| Formula | Space group | Case | observed | Functional | Remark | Result |
|---|---|---|---|---|---|---|
| Sc4TaNbCo6 | I4/mmm | - | - | DFT-PBEsol | - | K0 140 GPa |
| Mn3WO6 | R-3 | -1.5% uniaxial strain along [11-20], other dimensions held | - | DFT-PBEsol | not the ground state | magnetic moment per atom 1.5 μB/atom |
| MgHfN2 | P3m1 | -0.5% biaxial strain in the (11-20) plane | - | DFT-HSE06 | - | calculated band gap 3.5 eV |
| Sr2HgAsSb | Cmc2_1 | -0.5% equibiaxial strain in (001) | - | GW (G0W0 from r²SCAN) | - | calculated band gap 0.4 eV |
| Mg4Ir8Al3Si | Pm-3m | - | - | DFT-PBEsol | - | mean atomic volume 14 Å³ per atom |
| Rb2CaSnTe4 | I-42m | - | - | DFT-r2SCAN | doubtful | harmonic average of the effective mass of holes over crystal directions 1.217 m0 |
| Pb2HgSnTeSe3 | Pm | - | - | DFT-r2SCAN | - | a-axis length 7.662 Å; lattice constant b 4.292 Å; lattice constant c 7.685 Å; ρ_calc 7.793 g/cm^3; mean nearest-neighbour distance 2.898 Å; lattice angle β of the conventional cell 112.2 ° |
| Hf2SnS4Se2 | P3m1 | under an applied pressure of 1 GPa | - | HSE06+D3 | - | calculated band gap 1.3 eV |
| Lu2Pt2In | P4/mbm | - | - | DFT-r2SCAN | - | mean atomic volume 21 Å³ per atom |
| LiLu2OsO6 | P2_1/c | - | - | BEEF-vdW | - | largest local spin magnetic moment μ_spin 2.021 Bohr magnetons |
| Cu2HgSnS4 | C2 | - | Cu2HgSnS4 (tetragonal, I-42m): density 5.56 g/cm³ | DFT-r2SCAN | - | ρ_calc 5.589 g/cm^3; mean nearest-neighbour distance 2.350 Å |
| Hf4GaS8 | F-43m | on the lattice of Ti4GaS8 | - | LAK | - | electronic DOS in a window of about ±0.4 eV centered on the Fermi energy 0.320 states/eV per atom |